Calculated properties

Formula & Space group & Case & Functional & Remark & Result \\
\hline
gallium sulfide GaS & - & ultrathin sheet, parallel bilayer, S-on-Ga stacking & PBE+D3(BJ) & - & binding energy of the two layers 0.288 J/m² \\
ordered Sn$_{0.5}$Ge$_{0.5}$Se$_{0.5}$S$_{0.5}$ & Cm, no. 8 & SL with (m, n) = (2, 2) & PET-OMAD-S (machine-learned potential) & - & volume 23 Å³/atom \\
ZrNbCN & P4mm, no. 99 & SL with (m, n) = (4, 4) & PET-OMAD-S (machine-learned potential) & - & formation energy -1.2 eV/atom \\
HfTe2 & - & sheet, two layers, parallel, Te over Hf & LDA & - & computed band gap 0.0 eV \\
ordered In$_{0.5}$Ga$_{0.5}$S & - & ultrathin sheet & r2SCAN+D3(BJ) & doubtful & electron affinity 4.4 eV \\
Al2NP & P3m1 & - & PBE & - & density 2.694 g/cm³; mean distance to the nearest neighbour 2.037 Å; lattice constant a 3.485 Å; lattice constant c 5.798 Å; mean distance from Al to its nearest neighbour 1.989 Å \\
Ge$_2$Sb$_2$S$_5$ & - & ultrathin sheet & LDA & - & electron affinity 5.1 eV \\
L12 Ni$_3$Ge & Pm-3m, no. 221 & - & CHGNet 0.3.0 (machine-learned potential) & - & volume 11 Å³/atom \\
ordered In$_{0.25}$Ga$_{0.5}$Al$_{0.25}$As$_{0.5}$P$_{0.5}$ & Pm, no. 6 & SL with (m, n) = (3, 3) & PBEsol & - & electron effective mass 0.08 m_e \\
Ti$_4$Ta$_2$AlCrC$_4$ & P-6m2, no. 187 & SL with (m, n) = (1, 1) & PBEsol & - & computed band gap 0.0 eV \\
Co-Ni-Cu-Al compound CoNiCu$_2$Al$_4$ & P4/mmm, no. 123 & SL with (m, n) = (2, 2) & PBE & - & volume 13 Å³/atom \\
ordered Mo$_{0.5}$W$_{0.5}$O$_3$ & P2$_1$/m, no. 11 & SL with (m, n) = (2, 2) & PBEsol & - & volume 14 Å³/atom \\